DFT results

- V3Si5Ge (C2): r²SCAN average distance between Ge and its 10 nearest neighbours 2.594 Å, average distance between Si and its 10 nearest neighbours 2.580 Å